Calculated properties

The reaction Si2H6(g) + Cl* → SiH3* + SiH3Cl(g) (exchange with a surface group; the two bonds swap partners) at a surface Si atom on Si(001)-2x1:Cl (slab model with a 2.36 nm² lateral cell) was studied in transition-state theory on HSE06-D3(BJ)//r²SCAN+rVV10 (remark: not checked against measurements), where its log10 of the rate in s⁻¹ per unoccupied site for gas-phase reactant at 1 Torr crossing the barrier at 400 °C equals -14.3, its log10 of the rate in s⁻¹ per unoccupied site for gas-phase reactant at 1 Torr crossing the barrier at 600 °C equals -10.6, its log10 of the rate in s⁻¹ per unoccupied site for gas-phase reactant at 1 Torr crossing the barrier at 800 °C equals -8.3, its log10 of the rate in s⁻¹ per unoccupied site for gas-phase reactant at 1 Torr crossing the barrier at 1000 °C equals -6.6, its common logarithm of the rate constant in s⁻¹ for the adsorbed reactant to cross the barrier at 400 °C equals -6.5 and its common logarithm of the rate constant in s⁻¹ for the adsorbed reactant to cross the barrier at 600 °C equals -2.5.
Within transition-state theory on HSE06-D3(BJ)//r²SCAN+rVV10, the reaction O-SiMe3* + OH → O-SiMe2(OH)* + Me (ligand's substitution by a radical; following O-H* + SiMe3(NMe2) → O-SiMe3* + HNMe2; the grafted Si is bonded to one O of the surface) on α-cristobalite SiO2(101) with 4.9 single silanols per nm² (1.63 nm² cell) (remark: not checked against measurements; a barrierless path may exist; other bonds change too) is found to have a log10 of the rate in s⁻¹ per unoccupied site for gas-phase reactant at 1 Torr crossing the barrier at 100 °C of -0.2, a log10 of the rate in s⁻¹ per unoccupied site for gas-phase reactant at 1 Torr crossing the barrier at 200 °C of 0.4, a log10 of the rate in s⁻¹ per unoccupied site for gas-phase reactant at 1 Torr crossing the barrier at 300 °C of 0.8 and a log10 of the rate in s⁻¹ per unoccupied site for gas-phase reactant at 1 Torr crossing the barrier at 400 °C of 1.1.